Simulation summary

According to PBEsol, Ba2HfZrO6 in Fm-3m, #225 has a modulus of rigidity of 102 GPa and a Young's modulus of 254 GPa. At the r2SCAN+rVV10 level, a (11-20)-oriented surface of S in R-3, #148 shows a surface energy γ of 0.18 J m-2. According to r2SCAN, Ti2SiN in P63/mmc, #194 has a phonon-limited electrical resistivity at 300 K in the lowest-resistivity direction of 9.62 μΩ-cm. According to r2SCAN, Zr2O in Pnnm has a ΔEf of -1.96 eV per atom. At the HSE06 level, La2HfO5 in Pnma, #62 shows a calculated electronic band gap of 5.59 eV. According to r2SCAN, the (110) surface of Ag2CuTaTe4 in P-42m has a surface energy γ of 0.41 J m-2. At the PBEsol, Reuss's bound at 300 K level, Lu3Au3Sb4 in I-43d, #220 shows a bulk modulus in the Reuss approximation at 300 K calculated with the PBEsol functional of 88.3 GPa. At the r2SCAN level, Sc5As4S in Immm, #71 shows a calculated electronic band gap of 0.00 eV. At the r2SCAN level, CsSrH3 in Pm-3m, #221 shows a total magnetic moment per atom of 0.00 Bohr magnetons per atom. At the HSE06+D3 level, In2GaSiS3 in P-3m1, #164 shows a ΔEf of -0.54 eV per atom. At the HSE06 level, Ba8SrO9 in I4/mmm, #139 shows a total magnetic moment per atom of 0.00 Bohr magnetons per atom. At the r2SCAN level, BaGaAlO4 in P63, #173 shows a total magnetic moment per atom of 0.00 Bohr magnetons per atom.